Calculated properties

Formula & Symmetry & Theory & Remark & E_form [eV atom⁻¹] \\
\hline
PtGeS2Se & C2/m & DFT (r2SCAN) & doubtful: it includes the strain energy of another functional's geometry & -0.43 \\
PdPt5CoAl2 & Fmm2 & PET-OMat-S (machine-learned potential) & - & -0.57 \\